{"compound": "Bi4SOSe2Cl4", "space_group": "Cm", "system": "+1.5% uniaxial strain along [001]", "method": "LDA", "energy difference ΔE with respect to the unstrained lattice [meV/atom]": 0.474, "tension-positive uniaxial stress [GPa]": 0.419}
{"compound": "ordered Ga₀.₅Al₀.₅N", "space_group": "Cm", "system": "under uniaxial strain of +2.25% in the [100] direction", "method": "PBEsol", "energy difference ΔE with respect to the unstrained lattice [meV/atom]": 4.814, "tension-positive uniaxial stress [GPa]": 6.285}
{"compound": "MnP-type PdSi", "space_group": "Pnma", "system": "-3% biaxial strain in the (001) plane, other dimensions held", "method": "PET-OMAD-S (machine-learned potential)", "energy difference ΔE with respect to the unstrained lattice [meV/atom]": 30.34, "average in-plane stress (σ_xx + σ_yy)/2 (tensile > 0) [GPa]": -12.00}
{"compound": "La2Mn2O3Te2", "space_group": "I4/mmm", "system": "-2.4% biaxial strain in the (100) plane", "method": "r2SCAN", "energy difference ΔE with respect to the unstrained lattice [meV/atom]": 9.659, "average in-plane stress (σ_xx + σ_yy)/2 (tensile > 0) [GPa]": -3.301}
{"compound": "SrBiAsO6", "space_group": "P312", "system": "+1.2% biaxial strain in the (0001) plane", "method": "PET-OMAD-S (machine-learned potential)", "energy difference ΔE with respect to the unstrained lattice [meV/atom]": 3.185, "average in-plane stress (σ_xx + σ_yy)/2 (tensile > 0) [GPa]": 2.949}
{"compound": "Pb4Se2STe", "space_group": "Cm", "system": "-1% uniaxial strain along [001]", "method": "PET-MAD-S 1.6 (machine-learned potential)", "energy difference ΔE with respect to the unstrained lattice [meV/atom]": 0.381, "tension-positive uniaxial stress [GPa]": -0.408}
{"compound": "Al₅Mn", "space_group": "P-62m", "system": "+1% (0001) biaxial strain", "method": "SCAN", "energy difference ΔE with respect to the unstrained lattice [meV/atom]": 2.635, "average in-plane stress (σ_xx + σ_yy)/2 (tensile > 0) [GPa]": 2.855}
{"compound": "ordered Mg₀.₅Hg₀.₅O", "space_group": "R-3m", "system": "uniaxial strain ∥ [1-100]: +2%, transverse dimensions constant", "method": "r2SCAN", "energy difference ΔE with respect to the unstrained lattice [meV/atom]": 2.173, "tension-positive uniaxial stress [GPa]": 2.924}
{"compound": "Mn3Pt2", "space_group": "P4/mmm", "system": "-2% uniaxial strain along [100]", "method": "PET-OMat-S (machine-learned potential)", "remark": "not the ground state", "energy difference ΔE with respect to the unstrained lattice [meV/atom]": 2.563, "tension-positive uniaxial stress [GPa]": -2.927}
{"compound": "ClLuO₄Sb₂", "space_group": "P4/mmm", "system": "+0.8% (100) biaxial strain", "method": "MS0", "energy difference ΔE with respect to the unstrained lattice [meV/atom]": 0.396, "average in-plane stress (σ_xx + σ_yy)/2 (tensile > 0) [GPa]": 0.845}
{"compound": "Ruddlesden-Popper strontium orthotitanate", "system": "+3% shear, axes [100] and [001]", "method": "PET-OMat-S (machine-learned potential)", "energy difference ΔE with respect to the unstrained lattice [meV/atom]": 2.792, "shear stress [GPa]": 2.114}
{"compound": "GeO₄Ti", "space_group": "I-4m2", "system": "-3.6% (110) biaxial strain", "method": "PBEsol", "energy difference ΔE with respect to the unstrained lattice [meV/atom]": 23.45, "average in-plane stress (σ_xx + σ_yy)/2 (tensile > 0) [GPa]": -9.642}